full-Heusler TiFe₂Sn (110), 8.4 Å thin film by r2SCAN meta-GGA (remark: doubtful) -> density of electronic states g(E) within roughly 0.2 eV on either side of the Fermi level 0.841 states/eV per atom